Computed values

According to PET-OMat-S (machine-learned potential), wurtzite cadmium sulfide (uniaxial strain ∥ [11̄00]: +1.5%) has an energy relative to the unstrained cell of 0.914 meV/atom and a uniaxial stress, positive in tension of 0.748 GPa.
At the r2SCAN level, InAl₅As₃P₃ (P3m1) (ε_biax = -3% in the (0001) plane, all other strains zero) shows an energy relative to the unstrained cell of 26.32 meV/atom and a mean in-plane stress, positive in tension of -6.641 GPa.
According to r2SCAN+D3(BJ), sodium platinum iodide (Na₂PtI₆) (R3̄) (uniaxial strain ∥ [112̄0]: +1.5%) has an energy relative to the unstrained cell of 0.523 meV/atom and a uniaxial stress, positive in tension of 0.320 GPa.
According to MACE-MPA-0 (machine-learned potential), SiGe (P4̄m2) (+3% strain along [100], no Poisson relaxation) has an energy relative to the unstrained cell of 8.425 meV/atom and a uniaxial stress, positive in tension of 3.992 GPa.
According to r2SCAN, Ag₂HgSnS₂Se₂ (Fmm2) (under biaxial strain of -1.2% in the (001) plane) has an energy relative to the unstrained cell of 1.011 meV/atom and a mean in-plane stress, positive in tension of -0.518 GPa.
According to N12, Cd₅Se₃Te₂ (R3m) (uniaxial strain ∥ [0001]: +1.5%) has an energy relative to the unstrained cell of 1.055 meV/atom and a uniaxial stress, positive in tension of 0.865 GPa.
At the r2SCAN level, sodium lanthanum tantalum oxide (NaLa₂TaO₆) (P2₁/c) (uniaxial strain ∥ [100]: +2%) shows an energy relative to the unstrained cell of 2.637 meV/atom and a uniaxial stress, positive in tension of 3.074 GPa.
According to LAK, MgO (Fm-3m) (+2% uniaxial strain along [001]) has an energy relative to the unstrained cell of 2.675 meV/atom and a uniaxial stress, positive in tension of 4.728 GPa.
At the PBEsol level, AlVO4 (F-43m) (+2% biaxial strain in the (001) plane, other dimensions held) shows an energy relative to the unstrained cell of 9.892 meV/atom and a mean in-plane stress, positive in tension of 3.776 GPa.
According to PET-OMAD-S+D3(BJ) (machine-learned potential), titanium tin oxide (TiSnO₄) (I4̄m2) (under biaxial strain of +4.5% in the (001) plane) has an energy relative to the unstrained cell of 34.66 meV/atom and a mean in-plane stress, positive in tension of 9.692 GPa.
According to EAM (force field), the Ag-Ti compound AgTi₄ (I4/mmm) ([100]–[001] shear strain: +3%) has an energy relative to the unstrained cell of 2.591 meV/atom and a shear stress of 1.532 GPa.
According to PBEsol, BaIn₂TeSe₃ (C2) (ε_biax = -3% in the (100) plane, all other strains zero) has an energy relative to the unstrained cell of 11.91 meV/atom and a mean in-plane stress, positive in tension of -2.183 GPa.
At the r2SCAN level, Al4CO4 (Cmc21) (+2.25% uniaxial strain along [001], other dimensions held) shows an energy relative to the unstrained cell of 4.251 meV/atom and a uniaxial stress, positive in tension of 4.884 GPa.
According to LDA, MgSbO₂F (P2₁/m) (uniaxial strain ∥ [001]: -1%) has an energy relative to the unstrained cell of 0.430 meV/atom and a uniaxial stress, positive in tension of -0.984 GPa.
At the CHGNet 0.3.0 (machine-learned potential) level, TiMoGe₂Si₂ (Amm2) (uniaxial strain ∥ [001]: +2%) shows an energy relative to the unstrained cell of 1.750 meV/atom and a uniaxial stress, positive in tension of 1.287 GPa.
At the MS-PBEl level, silver aluminate (P6₃/mmc) (uniaxial strain ∥ [0001]: +2%) shows an energy relative to the unstrained cell of 5.581 meV/atom and a uniaxial stress, positive in tension of 8.163 GPa.
At the r2SCAN level, B20 CoSi (P213) (+1.5% uniaxial strain along [111]) shows an energy relative to the unstrained cell of 2.432 meV/atom and a uniaxial stress, positive in tension of 4.862 GPa.
At the r2SCAN level, lithium mercury aluminum selenide (LiHg₂AlSe₄) (I4̄) (ε_biax = +3% in the (110) plane, all other strains zero) shows an energy relative to the unstrained cell of 14.10 meV/atom and a mean in-plane stress, positive in tension of 2.705 GPa.
At the PET-MAD-S 1.6 (machine-learned potential) level, w-boron nitride (P6₃mc) (uniaxial strain ∥ [112̄0]: -1.2%) shows an energy relative to the unstrained cell of 2.406 meV/atom and a uniaxial stress, positive in tension of -11.13 GPa.
According to r2SCAN, SrCaZnAs2 (Cmc21) (-0.8% biaxial strain in the (100) plane) has an energy relative to the unstrained cell of 0.919 meV/atom and a mean in-plane stress, positive in tension of -0.740 GPa.
According to LDA, 2H-gold (+1% strain along [112̄0], no Poisson relaxation) (remark: doubtful: the k-mesh, or the interpolation on it, may be too coarse) has an energy relative to the unstrained cell of 1.254 meV/atom and a uniaxial stress, positive in tension of 2.348 GPa.
According to r2SCAN, PtNiCuAl3 (P3m1) (-1.2% uniaxial strain along [1-100]) (remark: doubtful) has an energy relative to the unstrained cell of 0.644 meV/atom.
At the HSE03 level, calcium aluminum oxide (Ca₃AlO) (Pm3̄m) (uniaxial strain ∥ [110]: -1%) (remark: doubtful: the k-mesh, or the interpolation on it, may be too coarse) shows an energy relative to the unstrained cell of 0.793 meV/atom and a uniaxial stress, positive in tension of -1.097 GPa.
According to LDA, AcAgOSe (P4/nmm) (+1% biaxial strain in the (110) plane) has an energy relative to the unstrained cell of 1.471 meV/atom and a mean in-plane stress, positive in tension of 1.269 GPa.